Simulation summary

[r2SCAN, intrinsic part, bands filled at 300 K] TaZnAl [Amm2, No. 38] (remark: two meshes differ by 23): collinear spin Hall conductivity from r2SCAN with spins parallel to the spin current = 38 ħ/e S/cm
[AMSET without the carriers' screening of phonons (r2SCAN's bands fitted to HSE06's, with spin-orbit coupling)] Sr₄SbI₅ [C2/m, No. 12]: hole mobility at 600 K (AMSET) = 2 cm² V⁻¹ s⁻¹, AMSET power factor S²σ at optimal hole doping at 600 K = 1.8 μW/(cm K²), AMSET-predicted Seebeck coefficient α at n_h = 10¹⁹ cm⁻³ and T = 600 K = 410 μV K⁻¹, peak p-type ZT at 600 K with an assumed lattice thermal conductivity = 0.10, AMSET-calculated p-type mobility at 600 K along the axis with the second-highest mobility = 1 cm² V⁻¹ s⁻¹, 1/τ_POP (holes, pure crystal, 600 K) = 707.2 per ps
[isotropic Eliashberg theory in r2SCAN] Zr₄N₃ [C2/m, No. 12]: isotropic Eliashberg T_c = 1.1 K
[r2SCAN+rVV10] Cd₄Se₃S [Pmn2₁, No. 31], (120) surface plane: surface energy γ = 0.46 J/m^2
[r2SCAN+rVV10] Ba₄Hf₃O₁₀ [I4/mmm, No. 139]: ΔE_f = -3.63 eV per atom
[DFT-r2SCAN] Li2MoO4 [R-3]: calculated band gap = 4.84 eV
[strained cells' levels (r2SCAN, without spin-orbit coupling)] Mg₅SeS₄ [I4/mmm, No. 139]: electron deformation potential = 1.7 eV
[strained cells' stresses (r2SCAN+U)] sanmartinite (zinc tungstate): longitudinal modulus M passed to AMSET = 239 GPa